Calculated properties

Compound & System & Method & Mean Mo-O bond length [angstrom] & Mean Mo-Cl bond length [angstrom] & Smallest intermolecular Cl–Cl separation [angstrom] & Minimum intermolecular Cl–O distance [angstrom] & Smallest intermolecular O–O separation [angstrom] & Minimum intermolecular Mo–O distance [angstrom] \\
\hline
solid Mo2O2Cl8 & molecular crystal, space group P-1, 1 formula unit per primitive cell & rev-vdW-DF2 & 1.671 & 2.445 & 3.51 & 3.31 & 3.34 & 3.82 \\